DFT results

1. monoclinic Na₂TlPuCl₈ in P2/m: r2SCAN+U E_form -1.8 eV/atom
2. AgPSe3 in P21/c: r2SCAN+rVV10 E_form -0.1 eV/atom
3. tetragonal Ti₄NiZn₅ in P4/mmm: r²SCAN E_form -0.2 eV/atom
4. trigonal Ac₃Ni₂AlO₉ in P-3m1: r2SCAN+U E_form -2.9 eV/atom
5. triclinic CuOs₂F₁₂ in P-1: r2SCAN+rVV10 E_form -2.0 eV/atom
6. triclinic C₁₅H₁₆O₄S in P-1: r2SCAN+rVV10 E_form -0.2 eV/atom
7. orthorhombic HfTi₅ in Immm: r²SCAN E_form 0.0 eV/atom
8. BeFeF5 in Pnma: r2SCAN+U E_form -3.0 eV/atom
9. triclinic RbHgFe₂I₈ in P1: r2SCAN+U+rVV10 E_form -0.5 eV/atom
10. tetragonal Ta₂IrB₂ in P4/mbm: r²SCAN E_form -0.8 eV/atom
11. triclinic C₅H₇N₃O₄ in P-1: r2SCAN+rVV10 E_form -0.3 eV/atom
12. tetragonal W₃Mo₄ in I4/mmm: r²SCAN E_form 0.0 eV/atom
13. trigonal CdIrTeO₆ in P-31c: r²SCAN E_form -1.1 eV/atom
14. orthorhombic rubidium ferrite: r2SCAN+U E_form -1.8 eV/atom
15. hexagonal ScTi₅Ga₃ in P6₃/mcm: r²SCAN E_form -0.4 eV/atom
16. triclinic C₂₄H₁₈Cl₄N₂O₈ in P-1: r2SCAN+rVV10 E_form -0.3 eV/atom